First-principles data

Compound & System & Functional & Remark & E$_{min}$ of Xe ions to transfer E$_{d}$ (any surviving defect) [eV] & Minimum incident electron energy to transfer the threshold displacement energy (any surviving defect) [keV] \\
\hline
AlF$_{3}$ (aluminium trifluoride) & primary knock-on fluorine atom, α-AlF3 structure, bonded to 2 Al, 176-atom cell at 0 K, kicked along [0.86 0.14 -1 0.32], 29° from pointing at a bonded neighbour, on a line that passes 0.9 Å from the Al atom 1.6 Å ahead & r2SCAN molecular dynamics & not checked against measurements; from the kinematics of one head-on collision with a free atom & 64.3 & 205 \\